Computed values

crystal	space group	system	functional	remark	result
MgO	Fm-3m	+3% shear strain between [110] and [001]	PBE+D4	-	elastic strain energy 4.064 meV atom⁻¹; shear stress σ_s 4.508 GPa
PtS	P42/mmc	+1.5% uniaxial strain along [001]	PET-OMAD-S (machine-learned potential)	-	elastic strain energy 2.126 meV atom⁻¹; uniaxial stress (+ tensile, − compressive) 2.346 GPa
LaIrSi3	I4mm	+1% (001) biaxial strain	PET-OMat-S (machine-learned potential)	-	elastic strain energy 2.273 meV atom⁻¹; average of the two in-plane principal stresses (tension taken as positive) 1.827 GPa
zincblende gallium monoarsenide	-	-3% (111) biaxial strain	PET-OMat-S (machine-learned potential)	-	elastic strain energy 19.70 meV atom⁻¹; average of the two in-plane principal stresses (tension taken as positive) -4.657 GPa
wurtzite GaN	P63mc	+1.6% biaxial strain in the (11-20) plane, other dimensions held	PBE+D3	-	elastic strain energy 7.549 meV atom⁻¹; average of the two in-plane principal stresses (tension taken as positive) 6.485 GPa
rocksalt burnt lime	Fm-3m	+3.6% biaxial strain in (001), no Poisson relaxation	rigid-ion Morse (force field)	-	elastic strain energy 29.27 meV atom⁻¹; average of the two in-plane principal stresses (tension taken as positive) 8.484 GPa
MgZnO2	P4/mmm	applied [001]–[100] shear of +1.5%	AM05+U	-	elastic strain energy 0.788 meV atom⁻¹; shear stress σ_s 1.852 GPa
HfRh3	Pm-3m	-1.2% (001) biaxial strain	MACE-MPA-0 (machine-learned potential)	-	elastic strain energy 3.814 meV atom⁻¹; average of the two in-plane principal stresses (tension taken as positive) -3.373 GPa
ZnO	F-43m	-4.5% uniaxial strain along [111], other dimensions held	PBEsol+D3(BJ)	-	elastic strain energy 15.99 meV atom⁻¹; uniaxial stress (+ tensile, − compressive) -9.975 GPa
beta-trilithium antimonide	-	under uniaxial strain of +1% in the [111] direction	DFT (r2SCAN)	-	elastic strain energy 0.418 meV atom⁻¹; uniaxial stress (+ tensile, − compressive) 0.996 GPa
AlB2N3	I-4m2	-1% (100) biaxial strain	DFT (LDA)	-	elastic strain energy 3.930 meV atom⁻¹; average of the two in-plane principal stresses (tension taken as positive) -8.414 GPa
BN	P-6m2	-3% biaxial strain in the (0001) plane, other dimensions held	DFT (LDA)	-	elastic strain energy 59.82 meV atom⁻¹; average of the two in-plane principal stresses (tension taken as positive) -39.55 GPa
AlB2-type VB2	P6/mmm	-0.75% uniaxial strain along [11-20]	PET-OMAD-S (machine-learned potential)	-	elastic strain energy 0.783 meV atom⁻¹; uniaxial stress (+ tensile, − compressive) -4.500 GPa
calcium magnesium nitride (CaMg2N2)	P-3m1	-2.4% biaxial strain in (0001), no Poisson relaxation	PET-OMat-S+D3(BJ) (machine-learned potential)	-	elastic strain energy 14.50 meV atom⁻¹; average of the two in-plane principal stresses (tension taken as positive) -7.936 GPa
Sc2GaN3	I4/mmm	-3% uniaxial strain along [001]	MACE-MPA-0 (machine-learned potential)	-	elastic strain energy 8.042 meV atom⁻¹; uniaxial stress (+ tensile, − compressive) -8.069 GPa
delta-Al3Ni2	-	under uniaxial strain of +3% in the [0001] direction	DFT (r2SCAN)	doubtful	elastic strain energy 10.65 meV atom⁻¹